{"formula": "alpha-quartz SiO2", "sg": "P3221", "case": "F on O's site next to F on O's site, charge -1, spin 1/2, about C1 symmetry, nucleus: O with 2 Si at 1.59 to 1.68 Å, 3.71 Å from the atom with the most spin", "xc": "HSE06 hybrid DFT", "remark": "this charge is never the stable one", "isotropic ¹⁷O hyperfine constant A_iso [MHz]": -48.7, "uniaxial hyperfine constant b of the oxygen-17 nucleus (A∥ = a + 2b) [MHz]": -8.15, "eQV_zz/h at the ¹⁷O nucleus [MHz]": -4.77, "EFG asymmetry parameter η": 0.37, "Voronoi atomic spin population ρ [electrons]": 0.056, "s-projected spin magnetization within the atom's PAW sphere [electrons]": 0.005}
{"formula": "monoclinic hafnium dioxide", "case": "point defect Hf_{i}, charge +1, spin 1/2, about C1 symmetry, nucleus: O with 4 Hf at 2.11 to 2.25 Å, 3.35 Å from the atom with the most spin", "xc": "DD-PBE0 on HSE06 geometries", "isotropic ¹⁷O hyperfine constant A_iso [MHz]": -14.8, "uniaxial hyperfine constant b of the oxygen-17 nucleus (A∥ = a + 2b) [MHz]": -3.31, "eQV_zz/h at the ¹⁷O nucleus [MHz]": -0.95, "Voronoi atomic spin population ρ [electrons]": 0.050}
{"formula": "β-gallia", "sg": "C2/m", "case": "Ge_{Ga}–Va_{Ga} pair, charge -1, spin 1/2, on the Ga site with 4 O at a mean 1.84 Å and the Ga site with 4 O at a mean 1.84 Å, about Cs symmetry, nucleus: O with 4 Ga at 1.87 to 2.12 Å, 2.56 Å from the atom with the most spin, mean of 2 alike", "xc": "PBEsol on HSE06 geometries", "remark": "this charge is never the stable one", "isotropic ¹⁷O hyperfine constant A_iso [MHz]": -2.22, "uniaxial hyperfine constant b of the oxygen-17 nucleus (A∥ = a + 2b) [MHz]": -7.95, "eQV_zz/h at the ¹⁷O nucleus [MHz]": -2.38, "Voronoi atomic spin population ρ [electrons]": 0.046}
{"formula": "α-Al2O3", "sg": "R-3c", "case": "Zn on Al's site, charge 0, spin 1/2, about C1 symmetry, nucleus: O with 3 Al at 1.83 to 1.92 Å and 1 Zn at 1.94 Å, 2.71 Å from the atom with the most spin", "xc": "r²SCAN on HSE06 geometries", "remark": "in a test radical the isotropic part was over 25% off the all-electron value", "isotropic ¹⁷O hyperfine constant A_iso [MHz]": -9.69, "uniaxial hyperfine constant b of the oxygen-17 nucleus (A∥ = a + 2b) [MHz]": -10.6}
{"formula": "bixbyite indium sesquioxide", "case": "point defect N_{i}, charge +1, spin 1, about C1 symmetry, nucleus: O with 4 In at 2.17 to 2.23 Å, 2.72 Å from the atom with the most spin", "xc": "PBEsol on HSE06 geometries", "isotropic ¹⁷O hyperfine constant A_iso [MHz]": -4.28, "uniaxial hyperfine constant b of the oxygen-17 nucleus (A∥ = a + 2b) [MHz]": -2.70, "Voronoi atomic spin population ρ [electrons]": 0.042}
{"formula": "InGaZnO4", "sg": "P2/m", "case": "N on O's site next to a vacancy of Zn, Ga and Zn ordered in rows, charge -2, spin 1/2, on the O site with 2 Ga and 2 Zn at a mean 2.03 Å, about Cs symmetry, nucleus: O with 2 Ga at 1.82 Å and 1 Zn at 2.15 Å, 3.09 Å from the atom with the most spin", "xc": "DD-PBE0 on HSE06 geometries", "isotropic ¹⁷O hyperfine constant A_iso [MHz]": -3.28, "uniaxial hyperfine constant b of the oxygen-17 nucleus (A∥ = a + 2b) [MHz]": -1.48, "eQV_zz/h at the ¹⁷O nucleus [MHz]": -5.42, "Voronoi atomic spin population ρ [electrons]": 0.007}
{"formula": "monoclinic zirconium oxide", "case": "point defect Sn_{Zr}, charge +1, spin 1/2, about C1 symmetry, nucleus: O with 1 Sn at 2.03 Å and 2 Zr at 2.06 to 2.17 Å, 2.75 Å from the atom with the most spin", "xc": "HSE06 hybrid DFT", "isotropic ¹⁷O hyperfine constant A_iso [MHz]": -2.31, "uniaxial hyperfine constant b of the oxygen-17 nucleus (A∥ = a + 2b) [MHz]": -3.66, "eQV_zz/h at the ¹⁷O nucleus [MHz]": -3.22, "EFG asymmetry parameter η": 0.23, "Voronoi atomic spin population ρ [electrons]": 0.017, "spin-up minus spin-down p occupation in the atom's PAW sphere [electrons]": 0.016}
{"formula": "rutile stannic oxide", "case": "point defect N_{O}, charge +3, spin 1, about C1 symmetry, nucleus: O with 3 Sn at 2.05 to 2.09 Å, 2.55 Å from the atom with the most spin", "xc": "PBEsol on HSE06 geometries", "remark": "this charge is never the stable one", "isotropic ¹⁷O hyperfine constant A_iso [MHz]": -7.22, "uniaxial hyperfine constant b of the oxygen-17 nucleus (A∥ = a + 2b) [MHz]": -5.81, "eQV_zz/h at the ¹⁷O nucleus [MHz]": 6.00, "Voronoi atomic spin population ρ [electrons]": 0.071}